DFT results

With r²SCAN+D3(BJ), we obtain for monoclinic W₂Mo₃S₃Se₇ (No. 8) an average layer-to-layer distance of 6.437 angstrom.

With GGA-PBE, we obtain for Cl substituting for S in Sn2SeS3 (R-3m) (1 in 12) a unit-cell parameter a of 7.644 angstrom, a lattice parameter c of 18.26 angstrom, a mean distance between the dopant and its 3 nearest neighbours of 2.828 angstrom and a volume change per atom of 0.984 %.

With LDA, we obtain for the Bi_Pt defect in a sheet of platinum diselenide (8.33% Bi) a DOS near EF (about ±0.4 eV) of 0.094 states/eV per atom.

With r²SCAN, we obtain for face-centered cubic cobalt(111) (8.1 Å film) a total magnetic moment per atom of 1.80 μ_B/atom.

With rev-vdW-DF2, we obtain for the I_Te defect (next to 3 Sc) in trigonal Sc₂Ge₂Te₅ (No. 164) (1 in 20) a ΔE_sub of -0.32 eV.

Calculations on monoclinic OsSbSe (No. 14) with PET-OMAD-S (machine-learned potential) yield an average volume per atom of 19.8 A^3/atom.

Calculations on rutile tin dioxide(100) (No. 136) (9.5 Å film) with LDA (remark: doubtful: it includes the strain energy of another functional's geometry) yield a γ_surf of 1.54 J/m2.

Calculations on CoCdSb4 (P21/c) with GGA-PBE yield a calculated VBM–CBM gap of 0.00 eV.

With GGA-PBEsol, we obtain for rhombohedral Li₂TaNbO₆ (No. 146) a highest zone-center phonon frequency of the computed cell of 776.1 cm^-1 and an energy of mixing ΔE_mix (reference states: LiNbO₃ and LiTaO₃, both in space group R3̄) of 0.969 meV/atom.

Calculations on monoclinic Hf₃CN₂ (No. 12) with PET-OMAD-S (machine-learned potential) yield a GH of 166.6 GPa, a Hill-averaged Young's modulus of 409.6 GPa, a VRH Poisson's ratio of 0.229, a longitudinal wave velocity of the polycrystalline aggregate of 5.893 km s⁻¹, a polycrystalline shear wave velocity of 3.492 km s⁻¹ and a Debye temperature derived from elastic moduli of 507.9 K.

With GGA-PBEsol, we obtain for the Sn_Sb defect in NaCl-type yttrium antimonide (25% Sn) a unit-cell parameter a of 6.121 angstrom, a mean distance between the dopant and its 6 nearest neighbours of 3.061 angstrom and a volume change per atom of 0.151 %.

With PBE+D3(BJ), we obtain for the Sb_Mo defect in hexagonal TaWMo₂Se₈ (No. 187) (16.7% Sb) a unit-cell parameter a of 3.362 angstrom, a lattice parameter c of 25.27 angstrom, a mean distance between the dopant and its 6 nearest neighbours of 2.737 angstrom and a volume change per atom of 2.410 %.

With GGA-PBEsol, we obtain for tetragonal Mg₂ZnS₃ (No. 119) a highest zone-center phonon frequency of the computed cell of 393.0 cm^-1.

Calculations on an ultrathin sheet of SnSSe with LAK yield a calculated VBM–CBM gap of 1.57 eV.

Calculations on trigonal GaAlNP (No. 156) with PET-OMat-S (machine-learned potential) (remark: without LO-TO splitting) yield a top zone-centre optical mode of 643 cm^-1.

Calculations on a (110) film of InSb (about 14 Å thick, with As for the outermost Sb) with PBEsol+D3(BJ) yield an E_vac − E_VBM of 4.56 eV.

With PBE+D3, we obtain for the (10-10) surface of 2H-SiC (P63mc) (10.7 Å film, hydrogen-capped) an E_vac − E_CBM of 2.23 eV.

With GGA-PBE, we obtain for rhombohedral Al₂NP (No. 160) a single-crystal elastic constant C33 of 268.8 GPa and a single-crystal elastic constant C44 of 52.65 GPa.

Calculations on the (001) surface of high-temperature clinoenstatite (MgSiO3) (C2/c) (7.4 Å film) with GGA-PBE yield an E_vac − E_CBM of 3.26 eV.

Calculations on an ultrathin sheet of monoclinic WMoS₂Se₂ (No. 8) (3 layers) with PBE+D3(BJ) yield a harmonic average of the effective mass of holes over crystal directions of 0.944 m_0.

Calculations on rutile chromium dioxide with WC yield a total magnetic moment per atom of 0.67 μ_B/atom. In the lab, it shows a saturation moment per atom of 0.677 μB (0 K).

Calculations on the neutral V_Cl defect in tetragonal potassium tetrachloroplatinate(II) (No. 123) (28-atom cell) with HSE03 yield a calculated largest energy gap near the Fermi level of 2.003 eV, a calculated electronic gap between occupied and empty levels of 2.003 eV, a net spin magnetisation per cell of 1 Bohr magnetons and a highest spin magnetic moment among all atomic sites of 0.632 Bohr magnetons.

Calculations on the (110) surface of FeCo4 (I4/mmm) (6.9 Å film) with MACE-MPA-0 (machine-learned potential) yield a γ_surf of 2.41 J/m2.

Calculations on an ultrathin sheet of rhombohedral SnBiSbTe₄ (No. 160) (2 layers) with RPBE (remark: doubtful) yield an E_vac − E_CBM of 3.99 eV.

With GGA-PBEsol, we obtain for trigonal tellurium(0001) (6.0 Å film) an E_vac − E_CBM of 5.03 eV. In the lab, Te (P3121) shows an electron affinity of 4.6 eV.

With LDA, we obtain for 2H-copper indium oxide(112̄0) (No. 194) (6.6 Å film) an E_vac − E_CBM of 4.61 eV.

With r²SCAN, we obtain for orthorhombic TiCoSi(100) (No. 62) (6.1 Å film) (remark: doubtful: it includes the strain energy of another functional's geometry) a γ_surf of 2.71 J/m2.

With GGA-PBE, we obtain for fluorite-type strontium chloride(110) (17.1 Å film) an E_vac − E_VBM of 6.00 eV.

With r²SCAN, we obtain for Ni2GeSi (Pmc21) a DOS near EF (about ±0.4 eV) of 0.270 states/eV per atom.

Calculations on orthorhombic SrPbS₂O₈ (No. 26) with MACE-MPA-0 (machine-learned potential) yield a ΔEf of -2.01 eV atom⁻¹.

Calculations on tetragonal MnFePtCo (No. 99) with LDA yield a total magnetic moment per atom of 2.14 μ_B/atom.

Calculations on orthorhombic PtNiGeSi(100) (No. 31) (3.5 Å film) with GGA-PBEsol yield a γ_surf of 1.37 J/m2.